DFT results

Crystal	Symmetry	Case	Method	Remark	Calculated band gap [eV]	experiment
Tl2SnSe3	P-1	-	r²SCAN	-	0.86	Tl2SnSe3 (Pnma): band gap = 1.3 eV
C3H6N10Te3	P1	at 2 GPa	HSE06+D3(BJ)	doubtful	0.41	-
Ta₃TiMn₈W₄	No. 221	-	BLYP	-	0.00	-
TaW₄Cr₄	No. 139	pressure: 12 GPa	HSE06	-	0.00	-
V₂Sn₃S₆Se₄	No. 156	-	HSE06	doubtful	0.52	-
GaAlSTeSe	P1	P1 order with 71% unlike pairs	HSE06	-	2.96	-
BaMn₂NP	No. 63	-	WC	not the ground state	0.00	-
HgGaBr₄	No. 2	+4.5% isotropic strain within the (001) plane	HSE06+D3	-	3.48	-